AsBaO<sub>3</sub> (space group R3m)
functional: LDA
remark: doubtful: it includes the strain energy of another functional's geometry
enthalpy of formation: -2.19 eV per atom

CdK<sub>2</sub>S<sub>4</sub>Th (space group P2/m)
functional: PET-MAD-S 1.6+D3(BJ) (machine-learned potential)
enthalpy of formation: -1.76 eV per atom

CdAsP (space group I212121)
functional: PBEsol
enthalpy of formation: -0.05 eV per atom

Nb<sub>7</sub>Pt (space group I4/mmm)
functional: MACE-MPA-0 (machine-learned potential)
enthalpy of formation: -0.19 eV per atom

TlAlPAs (space group Cc)
functional: PBEsol
enthalpy of formation: -0.15 eV per atom

HgSSe<sub>2</sub>Zn<sub>2</sub> (space group Imm2)
functional: r2SCAN
enthalpy of formation: -0.64 eV per atom

CdMoTi<sub>2</sub> (space group P4/mmm)
functional: PBEsol
enthalpy of formation: -0.14 eV per atom

BaSrZn2SiGa (space group P3m1)
functional: vdW-DF2
enthalpy of formation: -0.44 eV per atom

GeNiTi (space group P-62m)
functional: HSE06
remark: doubtful: it includes the strain energy of another functional's geometry
enthalpy of formation: -0.69 eV per atom

Br<sub>2</sub>ClTl<sub>3</sub> (space group P-3m1)
functional: PBEsol+SOC
enthalpy of formation: -0.84 eV per atom

BeGe<sub>2</sub>MgP<sub>4</sub> (space group I-4)
functional: LDA
remark: doubtful: it includes the strain energy of another functional's geometry
enthalpy of formation: -0.25 eV per atom

GaNi<sub>2</sub>Ti<sub>3</sub> (space group P4/mmm)
functional: MS-B86bl
enthalpy of formation: -0.42 eV per atom

ordered Sn<sub>0.375</sub>Si<sub>0.125</sub>Ge<sub>0.5</sub> (space group Amm2)
functional: TM
enthalpy of formation: 0.09 eV per atom

Al<sub>2</sub>S<sub>5</sub>SeZn<sub>3</sub> (space group R3)
functional: MACE-MPA-0 (machine-learned potential)
enthalpy of formation: -0.90 eV per atom

chalcopyrite AgGaTe<sub>2</sub>
functional: PET-OMat-S (machine-learned potential)
enthalpy of formation: -0.29 eV per atom
experiment: formation enthalpy = -140.2 kJ/mol

AsPd<sub>2</sub>SiSr (space group I4mm)
functional: r2SCAN
enthalpy of formation: -0.85 eV per atom